DFT results

When Mg3RuRh2Sn3 (space group P-62m) is calculated with DFT (r2SCAN), the width of the hyperbolic frequency range is 0.00 eV and the mean ε2 over 800–2500 nm (interband only, no Drude term) is 31.
When Sc3Ni4 (space group R-3) is calculated with DFT (r2SCAN), the width of the hyperbolic frequency range is 0.00 eV and the mean ε2 over 800–2500 nm (interband only, no Drude term) is 47.
We ran DFT (r2SCAN) on LiMg$_{3}$Zn (space group Cmcm) and found that its width of the hyperbolic frequency range is 0.00 eV and its mean ε2 over 800–2500 nm (interband only, no Drude term) is 35.
We ran DFT (r2SCAN) on AsNNi$_{2}$Y (space group Cmcm) and found that its width of the hyperbolic frequency range is 0.00 eV and its mean ε2 over 800–2500 nm (interband only, no Drude term) is 24.
When Co$_{3}$Ge$_{2}$Sr (space group P6$_{3}$/mmc) is calculated with DFT (r2SCAN), the width of the hyperbolic frequency range is 0.06 eV and the mean ε2 over 800–2500 nm (interband only, no Drude term) is 34.
When Al$_{4}$NiRh$_{5}$ (space group P4/mmm) is calculated with DFT (r2SCAN), the width of the hyperbolic frequency range is 0.00 eV and the mean ε2 over 800–2500 nm (interband only, no Drude term) is 28.
When CuNb$_{2}$Pd$_{9}$ (space group P4/mmm) is calculated with DFT (r2SCAN), the width of the hyperbolic frequency range is 0.00 eV and the mean ε2 over 800–2500 nm (interband only, no Drude term) is 39.
We ran DFT (r2SCAN) on Al$_{12}$Mg$_{3}$Zn (space group P4/mmm) and found that its width of the hyperbolic frequency range is 0.00 eV and its mean ε2 over 800–2500 nm (interband only, no Drude term) is 64.